DFT results

compound  symmetry  case  functional  remark  charge-state transition level (1-/1+) referenced to the VBM [eV]  charge-state transition level (1-/1+) under the CBM [eV]
Pr4Ga2O9  P21/c  Cl on O's site, site 4e at 0.42 0.0 0.11  r²SCAN with HSE06 band edges  4f levels left out  4.27  0.89